Computed values

[r²SCAN+rVV10 shifted to the HSE06 gap] C10H8Br2HgN2S2 in C2/c: threshold energy for direct absorption of 1 per micrometer = 4.25 eV, calculated onset–gap separation (E_onset − E_gap) = 0.04 eV, threshold energy for direct absorption of 10 per micrometer = 4.32 eV, direct absorption coefficient at 589 nm = 0.00 per μm, η_max of an ideal 0.5 μm thick solar cell (direct transitions only) = 0.0 %
[r2SCAN meta-GGA] Ga3Zn4AuBa2 in #115: zz component of the Ba electric-field-gradient tensor in its principal axis system = -3.08 ×10²¹ V/m², asymmetry parameter η of the Ba EFG tensor = 0.22, absolute value of the nuclear quadrupole coupling constant of barium = 17.6 MHz, highest-frequency Ba NQR line = 8.86 MHz
[HSE06 hybrid DFT] MgAg2O4 in #88: calculated direct band gap = 2.38 eV, calculated band gap with SOC = 2.36 eV
[r2SCAN meta-GGA] SnBe2Sr2O6 in #166: calculated direct band gap = 3.68 eV, calculated band gap with SOC = 3.68 eV